DFT results

Compound, Case, Functional, Remark, "ε(+1/-1) − E_VBM, Ge [eV]"
interstitial H near the interface of GeO2 on Ge(110), "2.4 Å into the Ge from interface 2, bonded to 2 Ge at charge +1, bonded to 1 Ge at charge -1", TASK, one site in one model; the same calculation in HSE06 missed its lab check, 0.33